Calculated properties

## SnGe6Se3S2Te2 (Imm2)
PET-OMat-S (machine-learned potential) results
remark: doubtful: the cell and its end members may not have kept one structure
excess enthalpy over a mechanical mixture of Imm2 SnGe6Se5Te2 and Imm2 SnGe6S5Te2: 2.485 meV atom⁻¹

## SnGe6Se2S3Te2 (Imm2)
r2SCAN meta-GGA results
remark: doubtful: the cell and its end members may not have kept one structure
excess enthalpy over a mechanical mixture of Imm2 SnGe6Se5Te2 and Imm2 SnGe6S5Te2: 6.066 meV atom⁻¹